Simulation summary

Ni-decorated (101̄2)[12̄10] symmetric tilt grain boundary in hcp Ru, substituting for Ru, 5.84 solute atoms per nm²; r2SCAN; shortest Ni-Ru distance 2.46 Å; shortest Ni-Ni distance 2.70 Å; Bader charge of the Ni solute 0.00 e; expansion normal to the boundary, relative to the clean one -0.22 Å